Within RPBE, the (11-20) ordered Mg0.25Zn0.75S surface [No. 156] (slab thickness = 5.7 Å) (remark: doubtful: it includes the strain energy of another functional's geometry) is found to have an E_surf of 0.4 J/m^2.
Within DFT (LDA), the (110) YScInN3 surface [No. 107] (slab thickness = 9.3 Å) (remark: doubtful: it includes the strain energy of another functional's geometry) is found to have an E_surf of 1.1 J/m^2.